Calculated properties

r2SCAN gives Ba5Mn3O10 in I4/mmm, #139 a largest atomic spin magnetic moment of 3.960 μ_B.
PBE gives ZrTa2RuCo in P4/mmm, #123 a largest atomic spin magnetic moment of 1.220 μ_B.